Calculated properties

## WAgBa2O6 (#12)
r2SCAN shifted to the HSE06 gap results
linear absorption coefficient (direct transitions, 589 nm): 75 per μm

## a-O66.67Zr33.33, Zr-site Co, ⟨…⟩ over sites
hybrid DFT (HSE06) results
remark: this method failed its lab check; a learned potential made the glass
effective correlation energy U for charge state -2: 2.84 eV

## ScAgS2 (#164)
r2SCAN + spin-orbit coupling results
remark: The undoped crystal's own electrons and holes change the coefficient by 10 μV/K or more up to 10¹⁸ per cm³ at 900 K, and the second set's often at heavier doping and lower temperature too. Those values hang on the gap, and on giving electrons and holes the same relaxation time. r2SCAN usually makes a gap too narrow. HSE06 gives these bands a gap of 1.91 eV
Sa (undoped, 600 K): 21 uV/K
Seebeck coefficient Sc of the undoped material at 600 K: 440 uV/K

## Bi4Au3Sm3 (#220), Au-site Ba
hybrid DFT (HSE06) results
remark: 4f levels left out
charge-state transition level (+/-) referenced to the VBM: 0.63 eV
charge-state transition level (+/-) under the CBM: 0.14 eV

## AlIn2N3 (#36), In on the Al site, reservoirs: phases into which the host would decompose
r2SCAN with HSE06 band edges results
formation energy (EF = Eg/2): 0.41 eV

## NiVSi (#62)
r2SCAN + spin-orbit coupling results
MAE/V: 0.030 MJ/m³
magneto-crystalline anisotropy energy E_MCA: 0.0068 meV per magnetic atom

## LuN (Fm-3m), holes
HSE06 + spin-orbit coupling results
largest ratio of power factor to scattering time at 300 K: 7.5 ×10¹⁰ W/(m K² s)
largest ratio of power factor to scattering time at 600 K: 26 ×10¹⁰ W/(m K² s)
largest ratio of power factor to scattering time at 900 K: 55 ×10¹⁰ W/(m K² s)

## RuTiBiO6 (#149)
r2SCAN + spin-orbit coupling results
μ_orb of Ru (spins ∥ [0.36 0 1]): -0.019 μ_B
μ_orb of O (spins ∥ [0.36 0 1]): 0.004 μ_B
μ_orb of Ru (spins ∥ [1 0 −0.39]): -0.016 μ_B
μ_orb of O (spins ∥ [1 0 −0.39]): 0.003 μ_B

## IrNiCo2 (#119), 193Ir nuclear gamma resonance (NGR) spectrum
DFT (r2SCAN) results
quadrupolar splitting for Ir: -0.07 mm/s
zz component of the Ir electric-field-gradient tensor in its principal axis system: -0.48 ×10²¹ V/m²
Ir-site field-gradient asymmetry parameter: 0.00

## Ni3CoNb2 (#194)
r2SCAN + spin-orbit coupling results
orbital moment per Nb atom (M ∥ c): 0.005 μ_B
orbital moment per Ni atom (M ∥ c): 0.016 μ_B
orbital moment per Nb atom (M ∥ a): 0.007 μ_B

## ferrous orthotitanate (Fe2TiO4) (#15)
DFT (r2SCAN) results
Curie temperature TC: 112 K
mean-field estimate of the ordering temperature: 186 K
paramagnetic Curie–Weiss temperature: -150 K
spin wave (SW) bandwidth WSW: 38 meV
observed: Fe2TiO4 (inverse spinel, Fd-3m): Curie temperature = 142 K (weak ferromagnetism from canted sublattices, approximate)

## OsLa4Br4 (#15), 189Os nuclear gamma resonance (NGR) spectrum
r2SCAN+rVV10 results
quadrupole coupling eQV_zz at the Os site: 7.95 mm/s
zz component of the Os electric-field-gradient tensor in its principal axis system: 11.2 ×10²¹ V/m²
Os-site field-gradient asymmetry parameter: 0.19